monoclinic Sr2Ag2Zn [C2/m, no. 12]; DFT-PBEsol; bulk elastic modulus 40 GPa
monoclinic Co3NiB4 [Pm, no. 6]; PET-OMat-S (machine-learned potential); bulk elastic modulus 284 GPa
tetragonal YFe4As2 [P42/mnm, no. 136]; DFT-PBEsol; bulk elastic modulus 178 GPa
hexagonal Na3Ba3PBi2 [P-62m, no. 189]; MACE-MPA-0 (machine-learned potential); bulk elastic modulus 30 GPa
monoclinic AlInGa3P5 [Cm, no. 8]; MACE-MPA-0+D3(BJ) (machine-learned potential); bulk elastic modulus 85 GPa
Pd2PtB2 [C2]; DFT (r2SCAN); bulk elastic modulus 208 GPa
WSiGe [P3212]; DFT-PBEsol; bulk elastic modulus 213 GPa
monoclinic Ba2Zn2Al [C2/m, no. 12]; MACE-MPA-0 (machine-learned potential); bulk elastic modulus 20 GPa
monoclinic ZnCd5S5Se [P2, no. 3]; DFT (r2SCAN); bulk elastic modulus 61 GPa
orthorhombic BaAl2S2Se2 [Cccm, no. 66]; DFT-PBEsol; bulk elastic modulus 34 GPa
rhombohedral LiFeTi2O6 [R3, no. 146]; hybrid DFT (HSE06) (remark: not the ground state); bulk elastic modulus 167 GPa
cubic Ni2As [Fm-3m, no. 225]; SOGGA; bulk elastic modulus 178 GPa